* diindium pentatelluride (In2Te5) (C2/m), freestanding sheet, layer count 2: r²SCAN+D3(BJ) ionization potential 5.12 eV
* VSn3SSe7 (Pm), freestanding sheet, 1 layer thick: HISS (remark: doubtful: this k-mesh is coarse for a metal) ionization potential 6.72 eV
* LuAgTe2 (P-421m), (100) surface, 13.7 Å thick: HISS ionization potential 6.16 eV
* Ag2MnCr2S6 (C2/m), (010) surface, 15.4 Å film: r²SCAN+rVV10 ionization potential 5.49 eV